1. Sc₅Mg₂Rh₂In in P4/mbm: DFT-r2SCAN 5p orbital population per In atom (occupied states) 2.9, occupied In 5p band centre relative to EF -1.97 eV
2. Hg₂In₂ZrCl₆ in C2/m: r2SCAN+rVV10 5d orbital population per Hg atom (occupied states) 10, mean energy of the filled mercury 5d states measured from the valence band edge -5.51 eV, 5s orbital population per In atom (occupied states) 1.9, mean energy of the filled indium 5s states measured from the valence band edge -3.16 eV, 5p orbital population per In atom (occupied states) 1.0, 4d orbital population per Zr atom (occupied states) 2.4
3. Tl₂CeAg₂Te₄ in C2/m: r2SCAN+rVV10 6s orbital population per Tl atom (occupied states) 1.9, mean energy of the filled thallium 6s states measured from the valence band edge -4.96 eV, 6p orbital population per Tl atom (occupied states) 1.1, 4d orbital population per Ag atom (occupied states) 9.9, mean energy of the filled silver 4d states measured from the valence band edge -4.18 eV, 5d orbital population per Ce atom (occupied states) 2.2
4. Ho₂(C₂O₄)(HPO₃)₂·4H₂O in P1̄: DFT-r2SCAN 5d orbital population per Ho atom (occupied states) 1.1, mean energy of the filled holmium 5d states measured from the valence band edge -3.41 eV, 1s orbital population per H atom (occupied states) 0.5, mean energy of the filled hydrogen 1s states measured from the valence band edge -5.43 eV, 2p orbital population per C atom (occupied states) 1.9, mean energy of the filled carbon 2p states measured from the valence band edge -6.13 eV
5. Sc3Pd2CuIn3 in P-62m: DFT-r2SCAN 5s orbital population per In atom (occupied states) 1.2, occupied In 5s band centre relative to EF -5.91 eV, 5p orbital population per In atom (occupied states) 2.6, occupied In 5p band centre relative to EF -2.63 eV
6. C₂₆H₃₀N₈O₆S₂ in P1̄: r2SCAN+rVV10 2p orbital population per C atom (occupied states) 2.8, mean energy of the filled carbon 2p states measured from the valence band edge -4.75 eV, 1s orbital population per H atom (occupied states) 0.6, mean energy of the filled hydrogen 1s states measured from the valence band edge -6.60 eV, 2p orbital population per O atom (occupied states) 4.9, mean energy of the filled oxygen 2p states measured from the valence band edge -3.73 eV
7. Cs₂GaTiCl₆ in Immm: r2SCAN+U+rVV10 5p orbital population per Cs atom (occupied states) 6.0, mean energy of the filled cesium 5p states measured from the valence band edge -7.67 eV, 4s orbital population per Ga atom (occupied states) 1.9, mean energy of the filled gallium 4s states measured from the valence band edge -2.86 eV, 4p orbital population per Ga atom (occupied states) 0.9, 3d orbital population per Ti atom (occupied states) 2.4
8. Ca₁₁InSb₉ in Iba2: r2SCAN+rVV10 5s orbital population per In atom (occupied states) 1.2, mean energy of the filled indium 5s states measured from the valence band edge -6.25 eV, 5p orbital population per In atom (occupied states) 2.2, 5s orbital population per Sb atom (occupied states) 1.7, mean energy of the filled antimony 5s states measured from the valence band edge -8.76 eV, 5p orbital population per Sb atom (occupied states) 4.6